First-principles data

- gaseous Mg(NH2)(OtBu)⁺, doublet, rearranged, cation of: amido(tert-butoxo)magnesium: ωB97X-D3(BJ) Mg–N separation 2.101 Å, Mg–O separation 1.795 Å